First-principles data

OFR2 run on Hf3Ti3Ni4Zn2 (space group I4mm), I4mm site ordering, fraction of unlike pairs = 78% (remark: doubtful: it includes the strain energy of another functional's geometry) finished: energy relative to the I4/mmm ordering with 100% unlike pairs = 2.643 meV/atom